[r²SCAN+rVV10] C14H14ClNO4 [P-1]: per-atom electron population of the occupied N(2p) states = 3.5, nitrogen 2p band centre (filled states only, valence band top at zero) = -4.33 eV, per-atom electron population of the occupied Cl(3p) states = 5.1, chlorine 3p band centre (filled states only, valence band top at zero) = -3.91 eV
[r²SCAN+rVV10] HgAg2TeBr2 [Cmc21]: E_hull = 33 meV per atom, crystal binding energy relative to isolated atoms = 2.43 eV atom⁻¹, ρ_calc = 6.97 g/cm³, ΔEf with SOC = -0.332 eV atom⁻¹